| crystal | space group | case | theory | calculated VBM–CBM gap [eV] | experiment |
|---|---|---|---|---|---|
| FePt5 | Cmmm | - | PBEsol+DMFT | 0.00 | - |
| B1 ScN | - | +0.75% (110) biaxial strain | hybrid DFT (HSE06) | 0.89 | unstrained ScN (Fm-3m): band gap 0.9 eV |
| C10H5Cl2NO2 | P-1 | under 3 GPa pressure | PBE0 | 4.33 | - |
| Nb4GaC3 | P63/mmc | - | TM | 0.00 | - |
| LuFeC2 | P4/nmm | - | HSE03 | 0.00 | - |
| ordered Rb1.5KLi0.5Sb | R-3m | - | DD-RSH-CAM | 1.48 | - |
| InGa3Al3P7 | R3m | - | HSE03+SOC | 1.68 | - |
| Cs3RhF6 | C2/m | - | DFT (r2SCAN) | 2.74 | - |
| PbTiGeO5 | C2/c | at 4 GPa | DFT (PBEsol) | 1.77 | - |
| Mg2Sc2Pt3 | R-3m | +3% (0001) biaxial strain | DFT (PBEsol) | 0.00 | - |
| Ti2InGa | P4/mmm | - | hybrid DFT (HSE06) | 0.00 | - |
| TaVW2 | Fm-3m | - | PBEsol+DMFT | 0.00 | - |
| Sb2O3 | P21/m | at 6 GPa | LDA (VWN) | 2.37 | Sb2O3 (phase not stated) at ambient pressure: band gap 4.2 eV |
| TiMoS2Se2 | P3m1 | +3% uniaxial strain along [11-20] | HSE06+D3(BJ) | 0.00 | - |
| WInO4 | Cmmm | - | DFT (r2SCAN) | 0.00 | - |
| BaRh2Sn | P63/mmc | -3% (10-10) biaxial strain | hybrid DFT (HSE06) | 0.00 | - |
| Ti4CoCu8Al3 | P4/mmm | - | HISS | 0.00 | - |
| Cd2HgS3 | Imm2 | - | evGW0@r2SCAN | 1.50 | - |
| SrBi2O6 | P-31m | - | DD-RSH-CAM | 4.00 | optical gap 2.0 eV (diffuse reflectance) |
| Ti3CrB4 | R-3m | constrained to the Ti3CrC4 lattice | SCAN+rVV10 | 0.00 | - |
| CrW3C2N2 | P-6m2 | - | hybrid DFT (HSE06) | 0.00 | - |
| YRu4Si6 | I-42m | -4.5% axial strain in the [110] direction | PBEsol+DMFT | 0.00 | - |
| Zr3Ti3Sn2Ge | P-62m | - | hybrid DFT (HSE06) | 0.00 | - |
| Pb2CdSnTe4 | R3m | at 2 GPa | hybrid DFT (HSE06) | 0.42 | - |